Calculated properties

formula & symmetry & system & functional & remark & net spin moment of the cell [μB] & largest spin moment on one atom [μB] \\
\hline
La$_{2}$ZnCrO$_{6}$ & R-3, no. 148 & point defect Al$_{\mathrm{Zn}}$, substituted fraction x = 1/4 & vdW-DF-cx+U & - & 9.002 & 2.795 \\
CaAl$_{2}$O$_{4}$ & P2$_{1}$/m, no. 11 & point defect K$_{\mathrm{Ca}}$, substituted fraction x = 1/4 & WC & doubtful: the moment doesn't fit the electron count, so bands are partly filled on this k-mesh & 0.783 & 0.087 \\